DFT results

formula  system  theory  remark  result
bare W(110)  one impact of a neutral 35 eV Ar atom, incident along the normal, aimed at a point 0.1 Å from the highest W atom, on a line that passes 0.10 Å from W at the top and 1.48 Å from W 2.1 Å below the top, slab at 0 K  RPBE molecular dynamics  not checked against measurements; one trajectory, not a mean  number of the slab's bonds left broken 0.00
bare Pt(111)  one impact of a neutral 4 eV Xe atom, incident at 45° from the normal, on a line that passes 1.31 Å from Pt at the top and 1.61 Å from Pt at the top, slab at 0 K  r2SCAN molecular dynamics  not checked against measurements; one trajectory, not a mean  number of the slab's bonds left broken 0.00
bare monoclinic HfO2(-111)  one impact of a neutral 25 eV Ar atom, incident along the normal, aimed at a point 0.1 Å from the highest Hf atom, on a line that passes 1.69 Å from O at the top and 0.10 Å from Hf 0.9 Å below the top, slab at 0 K  r2SCAN molecular dynamics  not checked against measurements; one trajectory, not a mean  number of the slab's bonds left broken 0.00
Si(100)-(2×1):F with one F per dimer Si atom  one impact of a neutral 25 eV H atom, incident along the normal, on a line that passes 1.31 Å from Si 2.5 Å below the top and 0.63 Å from Si 3.9 Å below the top, slab at 0 K  r2SCAN molecular dynamics  not checked against measurements; a longer run might end differently; one trajectory, not a mean  number of the slab's bonds left broken 0.00
monolayer MoS2  one impact of a neutral 5 eV Cl atom, incident along the normal, on a line that passes 1.44 Å from S at the top and 1.89 Å from S at the top, slab at 0 K  r2SCAN molecular dynamics  not checked against measurements; one trajectory, not a mean  number of the slab's bonds left broken 0.00
amorphous SiO2 with free OH at a surface density of 1.4 groups/nm²  one impact of a neutral 35 eV Ar atom, incident along the normal, aimed at a point 0.1 Å from the highest Si atom, on a line that passes 1.28 Å from O at the top and 1.96 Å from H 0.1 Å above the top, slab at 0 K  r2SCAN molecular dynamics  not checked against measurements; a longer run might end differently; one trajectory, not a mean; a learned potential made the glass  number of the slab's bonds left broken (between the atoms that remain, after relaxing) 1; number of new bonds in the slab (between the atoms that remain, after relaxing) 2
initially bare Cu(111), after adding 9.1 Cl per nm²  one impact of a neutral 50 eV Ar atom, incident along the normal, aimed at a point 0.1 Å from the middle of the widest gap between the top atoms, on a line that passes 0.09 Å from Cu 0.5 Å below the top and 1.39 Å from Cu 2.5 Å below the top, slab at 0 K  r2SCAN molecular dynamics  not checked against measurements; the pseudopotentials make the closest collision's repulsion too high; collision chains can meet their periodic images in this cell; one trajectory, not a mean  number of the slab's bonds left broken (between the atoms that remain, after relaxing) 10; number of new bonds in the slab (between the atoms that remain, after relaxing) 8